DFT results

a-InGaZnO₄ at a low density of 5.53 g/cm³, O atom (neighbours Ga at 1.85 Å (which has 4 O), Zn at 1.92 Å (4 O), In at 2.14 Å (5 O), Zn at 2.42 Å (3 O); 2.54 Å from the defect) at an O vacancy (charge 0; the missing O was bonded to 1 Ga and 2 Zn; nearest metals Zn at 1.7 Å, Ga at 1.9 Å, Zn at 2.5 Å, Zn at 3.3 Å and Ga at 3.8 Å) | LAK with a full core hole on r2SCAN geometries (remark: such values missed their lab check; a learned potential made the glass; it may ionize in a larger cell) | ΔE_onset (O K-edge XAS, relative to the same atom without the defect): -0.12 eV | change in oxygen K-edge X-ray absorption centroid energy from that of the same atom without the defect: -0.05 eV